S on Si's site with added H near the interface of Si4O5N2 on Si(001), 2.9 Å into the Si from interface 1 / TASK (remark: one site in one model; shallow levels aren't counted) / q(EF = E_VBM), Si: 1 e / stable charge state with the Fermi level at the conduction band minimum of Si: 0.00 e